Simulation summary

| crystal | space group | case | functional | remark | result | experimental value |
|---|---|---|---|---|---|---|
| PbSrSn2O6 | P4mm | - | LDA | - | calculated band gap 0.87 eV | - |
| Ti3CN2 | Fmmm | - | rSCAN | doubtful: it includes the strain energy of another functional's geometry | energy relative to the Cmmm order 1.135 meV/atom | - |
| CdY2S4 thiospinel | - | - | PBEsol | doubtful | mean electronic relative permittivity 6.449; long-wavelength refractive index (mean over directions) 2.539 | - |
| tetragonal Na2BaNBr | P4/mmm, tetragonal | - | SCAN | - | calculated band gap 0.00 eV | - |
| tetragonal MgCd2ZnTe4 | I-4, tetragonal | under biaxial strain of +0.5% in the (001) plane | PBE | - | volume 34.1 Å³ per atom | - |
| PbSnAs2 | R3m | +1.6% biaxial strain in the (0001) plane | PBE+D3(BJ) | - | lattice constant a 4.241 Å; lattice constant c 26.46 Å; density 5.751 g/cm³; mean distance to the nearest neighbour 2.679 Å; shortest distance from Sn to its first shell of neighbours 2.601 Å; longest distance from Sn to its first shell of neighbours 2.709 Å | - |
| WVO4 | I-4m2 | started as I-4m2 | LAK | - | calculated band gap 0.00 eV | - |
| tetragonal HgZnTe2 | P-4m2, tetragonal | - | PBE | - | lattice constant a 4.514 Å; lattice constant c 6.432 Å; density 6.603 g/cm³; mean distance to the nearest neighbour 2.733 Å; shortest distance from Te to its first shell of neighbours 2.692 Å; longest distance from Te to its first shell of neighbours 2.856 Å | - |
| trigonal ZrSSe | P3m1, trigonal | - | GFN1-xTB (tight binding) | doubtful: it relaxed to a cell whose proportions differ from the given one's by over 8% | calculated band gap 0.00 eV | ZrSSe (P-3m1): band gap = 1.46 eV (single crystal, n-type, approximate) |
| ScAgOS | I-4m2 | - | r2SCAN | - | electron effective mass 0.36 electron masses | - |
| MnFe2Ni9 | Cmmm | +1.6% biaxial strain in the (001) plane, other dimensions held | PBEsol | - | calculated band gap 0.00 eV | - |
| trigonal AgPdCuBi | P3m1, trigonal | - | RPBE | doubtful: it includes the strain energy of another functional's geometry | formation energy 0.22 eV per atom | - |
| cubic neodymium monosulfide (NdS) | Fm-3m, cubic | under biaxial strain of +2% in the (001) plane | PBE | - | density 5.840 g/cm³; mean distance to the nearest neighbour 2.882 Å; shortest distance from S to its first shell of neighbours 2.882 Å; longest distance from S to its first shell of neighbours 2.949 Å; strain normal to the (001) plane -0.346 % | unstrained NdS (cubic, Fm-3m): density = 6.24 g/cm³ |
| hexagonal TiMo2C3 | P-6m2, hexagonal | - | PBE | - | lattice constant a 2.944 Å; lattice constant c 16.77 Å; density 7.277 g/cm³; mean distance to the nearest neighbour 2.178 Å; shortest distance from Mo to its first shell of neighbours 2.155 Å; longest distance from Mo to its first shell of neighbours 2.223 Å | - |
| monoclinic Hf2TiMoSi4 | Pm, monoclinic | under biaxial strain of -2% in the (001) plane | SevenNet-l3i5 (machine-learned potential) | - | volume 15.6 Å³ per atom | - |
| orthorhombic NbMo5 | Cmmm, orthorhombic | - | r2SCAN | - | density of states within about 0.2 eV of the Fermi level 0.507 states/eV per atom | - |
| orthorhombic MgSiSb2O8 | Amm2, orthorhombic | - | PBEsol | - | formation energy -1.58 eV per atom | - |
| CuAu-ordered GaAlN2 | P-4m2 | - | PBE | - | elastic constant C33 263.4 GPa; elastic constant C44 158.9 GPa; Poisson's ratio (Hill average) 0.247; Vickers hardness (empirical estimate) 16.73 GPa; longitudinal speed of sound in a polycrystal 8.450 km/s; transverse speed of sound in a polycrystal 4.895 km/s | - |
| monoclinic chromium diiodide (CrI2) | P2_1, monoclinic | -3% axial strain in the [100] direction | TPSS | - | magnetic moment 0.00 μB per atom | - |
| Nb3Co3Ge2Si | P-62m | -2% biaxial strain in the (10-10) plane | PBEsol | - | density of states within about 0.2 eV of the Fermi level 0.819 states/eV per atom; spin polarisation near the Fermi level -10.73 %; largest spin moment on one atom 0.326 μB; energy relative to the unstrained cell 13.38 meV/atom; mean in-plane stress, positive in tension -7.457 GPa | - |
| rhombohedral RhCo3 | R-3m, rhombohedral | - | PBEsol | - | magnetic moment 1.40 μB per atom | - |
| monoclinic ZrMoPt4Si6 | Pm, monoclinic | -1.5% axial strain in the [001] direction | PBEsol | - | volume 15.1 Å³ per atom | - |
| CoNi2WO6 | R3 | at 8 GPa | PET-OMat-S (machine-learned potential) | - | volume 10.3 Å³ per atom | - |
| monoclinic CdZnBr4 | P2/m, monoclinic | - | GLLB-SC | doubtful | hole mass (harmonic mean over directions) 1.250 m_e | - |
| Bi2BrICl4 | - | atomically thin sheet, isotropic in-plane strain of +1.5% | HSE06@PBE | doubtful | ionization energy 7.86 eV | - |
| Ga3N2P | P3m1 | - | PBEsol | - | volume 14.0 Å³ per atom | - |
| cubic SnSi3Ge4 | P-43m, cubic | under biaxial strain of +1% in the (001) plane | PBE | without LO-TO splitting | highest zone-center phonon 371 cm⁻¹ | - |
| monoclinic CsRbLi4I6 | C2/m, monoclinic | - | PET-OMAD-S (machine-learned potential) | - | formation energy -1.43 eV per atom | - |
| InSbSeTe2 | - | sheet, +0.5% biaxial strain in its plane | HSEsol | - | calculated band gap 1.09 eV | - |
| orthorhombic Hf2TiNbN4 | Pmmm, orthorhombic | - | PBEsol | - | lattice constant a 3.104 Å; lattice constant b 4.402 Å; lattice constant c 6.245 Å; density 10.78 g/cm³; mean distance to the nearest neighbour 2.182 Å | - |
| 51R-silicon carbide | - | +0.75% axial strain in the [0001] direction | PBEsol | - | energy relative to the unstrained cell 0.957 meV/atom; uniaxial stress, positive in tension 3.952 GPa | - |
| InGaCl2Br2 | C2/m | -2% biaxial strain in the (100) plane | rev-vdW-DF2 | - | longest distance from In to its first shell of neighbours 3.792 Å; strain normal to the (100) plane 1.941 % | - |